{"compound": "Hf6RhSe2", "space_group": "P-62m, #189", "method": "DFT-r2SCAN", "electrons per atom (filled shells, Hf 5d)": 3.1, "band centre from the Fermi level (filled shells, Hf 5d) [eV]": -2.38, "electrons per atom (filled shells, Rh 4d)": 8.1, "band centre from the Fermi level (filled shells, Rh 4d) [eV]": -3.75, "electrons per atom (filled shells, Se 4p)": 4.3, "band centre from the Fermi level (filled shells, Se 4p) [eV]": -6.01}
{"compound": "B4LaMo3O12", "space_group": "R32, #155", "method": "DFT-HSE06", "sizes of the largest moments within atomic spheres (Mo) [μB]": 1.74}
{"compound": "BiZnCoO5", "space_group": "P21/c", "method": "r2SCAN+U", "mean Bader charge (Bi) [e]": 2.56, "mean Bader charge (Zn) [e]": 1.39, "mean Bader charge (Co) [e]": 1.71, "mean Bader charge (O) [e]": -1.13}
{"compound": "H2K3NO3Ti", "space_group": "P-1, #2", "method": "DFT-r2SCAN", "mean Bader basin volume (K) [Å³]": 20.0, "mean Bader basin volume (Ti) [Å³]": 8.6, "mean Bader basin volume (O) [Å³]": 18.9, "mean Bader basin volume (N) [Å³]": 20.7, "mean Bader basin volume (H) [Å³]": 3.7}